Computed values

* reaction Ru(dmpd)2* → Ru(dmpd)* + dmpd* on Ru(10-15) precovered with 5.9 NH per nm², 1.69 nm² cell, dmpd: 2,4-dimethylpentadienyl: harmonic transition-state theory on r2SCAN+rVV10//rev-vdW-DF2 (remark: the same calculation in rev-vdW-DF2 missed its lab check on clean surfaces' barriers; the layer rearranges into a higher form than its reference, and a lower one may exist; the search may have missed a lower arrangement of the layer; may be too fast, as any rise to the separated fragments isn't counted; DFT didn't follow the whole path) log10 of the forward rate constant in s⁻¹ (200 °C) 11.3, log10 of the forward rate constant in s⁻¹ (300 °C) 11.8, log10 of the forward rate constant in s⁻¹ (400 °C) 12.1, log10 of the reaction probability per collision from the gas (300 °C, if the layer doesn't block it) 0.0
* bond-breaking step H2O* → OH* + H* on bromine-precovered molybdenum (321), 7.2 Br nm⁻², 1.11 nm² of surface per periodic cell: harmonic transition-state theory on rev-vdW-DF2 (remark: this method missed its lab check on clean surfaces' barriers) log10 of the forward rate constant in s⁻¹ (200 °C) 8.8, log10 of the forward rate constant in s⁻¹ (300 °C) 9.4, log10 of the forward rate constant in s⁻¹ (400 °C) 9.9, log10 of the backward rate constant in s⁻¹ (300 °C, per site at unit coverages) -1.3
* reaction Rh(EtCp)(chd)* → Rh(cyclo[C(CHCH3)CHCHCHCH])(chd)* + H* on Rh(211) precovered with 7.9 O per nm², 1.78 nm² cell, chd: 1,3-cyclohexadiene: harmonic transition-state theory on RPBE//rev-vdW-DF2 (remark: the layer rearranges into a higher form than its reference, and a lower one may exist; an adsorbate's ring lies on the surface, and has nearly left its metal; may be too fast, as any rise to the separated fragments isn't counted; the reactant is unbound in this method, so this means little) log10 of the forward rate constant in s⁻¹ (200 °C) 3.9, log10 of the forward rate constant in s⁻¹ (300 °C) 5.5, log10 of the forward rate constant in s⁻¹ (400 °C) 6.6
* the reaction Ir(CH3C(O)CHC(CH2)O)(C2H4)2* → Ir(C2H4)2* + CH3C(O)CHC(CH2)O* on Ir(100): harmonic transition-state theory on rev-vdW-DF2 (remark: this method missed its lab check on barriers; a bond is so stretched that an adsorbate may be little more than its pieces; the barrier may be too low, as DFT didn't follow the whole path) log10 of the forward rate constant in s⁻¹ (200 °C) 10.2, log10 of the forward rate constant in s⁻¹ (300 °C) 10.6, log10 of the forward rate constant in s⁻¹ (400 °C) 10.9, log10 of the backward rate constant in s⁻¹ (300 °C, per site at unit coverages) 4.2